DFT results

regular Hf–O bond near the interface between amorphous SiO2 and amorphous HfO2 on top of it, 0.9 Å into the amorphous HfO2 from interface 2, total charge 0, reaction: Hf-O + H2 → Hf-H + H-O by r²SCAN (remark: one path at one site in one model; the bonds that change differ from those named; not checked against measurements) -> EIS − E(site⁰) − E(H2, gas) 0.45 eV, ETS − E(site⁰) − E(H2, gas) 1.84 eV, energy change from the isolated neutral site and gaseous H2 to the final state 1.26 eV